{"compound": "Ni4Mn2NbTa", "space_group": "P4/mmm, tetragonal", "system": "1 + 1 superlattice", "method": "r²SCAN", "formation enthalpy [eV per atom]": -0.18}
{"compound": "Mg2CaS3", "space_group": "P-3m1, trigonal", "method": "r²SCAN", "formation enthalpy [eV per atom]": -1.91}